First-principles data

Formula & Space group & Method & Direct optical absorption onset E_onset at 1 μm⁻¹ [eV] & Computed absorption onset energy minus bandgap [eV] & Direct optical absorption onset E_onset at 10 μm⁻¹ [eV] & α at 589 nm (direct transitions only) [per μm] & Photovoltaic efficiency limit of a 0.5 μm film from direct optical transitions [%] \\
\hline
monoclinic Ca6TeSe5 & C2/m & r²SCAN+rVV10 shifted to the HSE06 gap & 3.50 & 0.74 & 3.92 & 0.00 & 1.1 \\
monoclinic CuYCsCl5 & C2/c & r²SCAN+rVV10 shifted to the HSE06 gap & 3.96 & 0.07 & 4.37 & 0.00 & 0.1 \\
orthorhombic CdAgK2Br5 & Cmc2_1 & r²SCAN+rVV10 shifted to the HSE06 gap & 3.77 & 0.35 & 4.83 & 0.00 & 0.6 \\
triclinic V4O5F7 & P1 & r²SCAN+U shifted to the HSE06 gap & 3.19 & 0.14 & 3.24 & 0.00 & 2.8 \\